Simulation summary

crystal & symmetry & functional & cell volume per atom [Å³ per atom] \\
\hline
Ca$_{3}$N & C2/m & r2SCAN & 27.4 \\
chalcopyrite lithium aluminum telluride & - & r2SCAN+rVV10 & 29.7 \\
TlPaO$_{4}$ & P4/nbm & PBEsol & 13.2 \\
CaCuO$_{2}$ & Cmcm & rev-vdW-DF2 & 12.6 \\